DFT results

B1WC run on Na2Mn3Cl8 [R-3m, #166], collinear up-up-down state finished: calculated band gap = 4.3 eV